DFT results

Within r2SCAN+rVV10, a (001) slab of monoclinic ordered ZrSe1.5S1.5 (Pm) is found to have a surface energy γ of 0.17 J m⁻². Within DFT-r2SCAN, a (113) slab of tetragonal W7 Zr1 (P4/mmm) is found to have a surface energy γ of 3.38 J m⁻².